Calculations on Li2CdZrF8 (I-4) with r²SCAN yield an n-type DOS effective mass of 7.7 m_e, an effective DOS Nc (T = 300 K) of 5.3e+20 cm⁻³, a gap to the next-higher conduction band of 0.15 eV, an effective hole mass of 17 m_e, a density-of-states mass md* for holes of 38 m_e and an effective density of states for holes at T = 300 K of 5.8e+21 cm⁻³.
With r²SCAN, we obtain for Tl2PbMgO6 (R3) an n-type DOS effective mass of 0.14 m_e, an effective DOS Nc (T = 300 K) of 1.3e+18 cm⁻³, a gap to the next-higher conduction band of 3.26 eV, an effective hole mass of 3.5 m_e, a density-of-states mass md* for holes of 7.6 m_e and an effective density of states for holes at T = 300 K of 5.2e+20 cm⁻³.
Calculations on Mg6Bi2PN (Fm-3m) with r²SCAN yield an n-type DOS effective mass of 0.096 m_e, an effective DOS Nc (T = 300 K) of 7.5e+17 cm⁻³, a gap to the next-higher conduction band of 0.02 eV, an effective hole mass of 0.38 m_e, a density-of-states mass md* for holes of 1.0 m_e and an effective density of states for holes at T = 300 K of 2.7e+19 cm⁻³.
With r²SCAN+U, we obtain for Co2PaOsO8 (Cmmm) an n-type DOS effective mass of 1.9 m_e, an effective DOS Nc (T = 300 K) of 6.3e+19 cm⁻³, an energy separation to the next conduction band of the same spin of 0.19 eV, an effective hole mass of 1.3 m_e, a density-of-states mass md* for holes of 4.6 m_e and an effective density of states for holes at T = 300 K of 2.5e+20 cm⁻³.
Calculations on K3GdCl6 (R-3) with r²SCAN+rVV10 yield an n-type DOS effective mass of 28 m_e, an effective DOS Nc (T = 300 K) of 3.7e+21 cm⁻³, an energy separation to the next conduction band of the same spin of 0.06 eV, an energy separation to the opposite-spin conduction band minimum of 1.19 eV, an effective hole mass of 4.4 m_e and a density-of-states mass md* for holes of 2.6 m_e.
Calculations on InThNS2 (P4/nmm) with r²SCAN yield an n-type DOS effective mass of 0.98 m_e, an effective DOS Nc (T = 300 K) of 2.5e+19 cm⁻³, a gap to the next-higher conduction band of 0.35 eV, an effective hole mass of 1.2 m_e, a density-of-states mass md* for holes of 5.0 m_e and an effective density of states for holes at T = 300 K of 2.8e+20 cm⁻³.
With r²SCAN, we obtain for La2CuInSe5 (Pnma) an n-type DOS effective mass of 0.39 m_e, an effective DOS Nc (T = 300 K) of 6.2e+18 cm⁻³, a gap to the next-higher conduction band of 0.00 eV, an effective hole mass of 2.1 m_e, a density-of-states mass md* for holes of 2.1 m_e and an effective density of states for holes at T = 300 K of 7.7e+19 cm⁻³.
Calculations on La3Fe2Cr2CmO12 (Pmm2) with r²SCAN+U yield an n-type DOS effective mass of 18 m_e, an effective DOS Nc (T = 300 K) of 2e+21 cm⁻³, an energy separation to the next conduction band of the same spin of 0.00 eV, an effective hole mass of 4.7 m_e, a density-of-states mass md* for holes of 6.8 m_e and an effective density of states for holes at T = 300 K of 4.4e+20 cm⁻³.
With r²SCAN+U+rVV10, we obtain for Tl3Co2F7 (C2) an n-type DOS effective mass of 0.91 m_e, an effective DOS Nc (T = 300 K) of 2.2e+19 cm⁻³, an energy separation to the next conduction band of the same spin of 0.02 eV, an effective hole mass of 22 m_e, a density-of-states mass md* for holes of 16 m_e and an effective density of states for holes at T = 300 K of 1.6e+21 cm⁻³.
With r²SCAN, we obtain for Sr2LaTa3O11 (Immm) an n-type DOS effective mass of 2.0 m_e, an effective DOS Nc (T = 300 K) of 7.2e+19 cm⁻³, a gap to the next-higher conduction band of 0.00 eV, an effective hole mass of 2.3 m_e, a density-of-states mass md* for holes of 3.3 m_e and an effective density of states for holes at T = 300 K of 1.5e+20 cm⁻³.
With r²SCAN+rVV10, we obtain for Cs2AgI3 (Pnma) an n-type DOS effective mass of 0.37 m_e, an effective DOS Nc (T = 300 K) of 5.7e+18 cm⁻³, a gap to the next-higher conduction band of 0.36 eV, an effective hole mass of 2.8 m_e, a density-of-states mass md* for holes of 2.4 m_e and an effective density of states for holes at T = 300 K of 9e+19 cm⁻³.
With r²SCAN+rVV10, we obtain for Fr2HgPdCl6 (I4/mmm) an n-type DOS effective mass of 2.2 m_e, an effective DOS Nc (T = 300 K) of 8.3e+19 cm⁻³, a gap to the next-higher conduction band of 1.79 eV, an effective hole mass of 1.1 m_e, a density-of-states mass md* for holes of 2.3 m_e and an effective density of states for holes at T = 300 K of 8.6e+19 cm⁻³.
Calculations on DyErO2S (P3m1) with r²SCAN yield an n-type DOS effective mass of 1.0 m_e, an effective DOS Nc (T = 300 K) of 2.7e+19 cm⁻³, a gap to the next-higher conduction band of 2.27 eV, an effective hole mass of 1.1 m_e, a density-of-states mass md* for holes of 2.8 m_e and an effective density of states for holes at T = 300 K of 1.2e+20 cm⁻³.
Calculations on CsCoRhSe3 (P21/m) with r²SCAN+rVV10 yield an n-type DOS effective mass of 5.7 m_e, an effective DOS Nc (T = 300 K) of 3.4e+20 cm⁻³, an energy separation to the next conduction band of the same spin of 0.04 eV, an effective hole mass of 3.1 m_e, a density-of-states mass md* for holes of 4.1 m_e and an effective density of states for holes at T = 300 K of 2e+20 cm⁻³.
With r²SCAN+rVV10, we obtain for C2H5O5P (P212121) an n-type DOS effective mass of 14 m_e, an effective DOS Nc (T = 300 K) of 1.3e+21 cm⁻³, a gap to the next-higher conduction band of 0.00 eV, an effective hole mass of 37 m_e, a density-of-states mass md* for holes of 31 m_e and an effective density of states for holes at T = 300 K of 4.3e+21 cm⁻³.
With r²SCAN+rVV10, we obtain for Li2Pb2WO6 (P-3) an n-type DOS effective mass of 1.2 m_e, an effective DOS Nc (T = 300 K) of 3.4e+19 cm⁻³, a gap to the next-higher conduction band of 0.46 eV, an effective hole mass of 1.3 m_e, a density-of-states mass md* for holes of 1.2 m_e and an effective density of states for holes at T = 300 K of 3.4e+19 cm⁻³.